Simulation summary

At the PW91 level, GeSi$_{2}$ (space group P3m1, No. 156) shows an electron band mass of 0.28 m0.

According to GGA-PBEsol, MgCu$_{2}$TiTe$_{4}$ (space group I$\bar{4}$, No. 82) (remark: doubtful) has an electron band mass of 0.71 m0.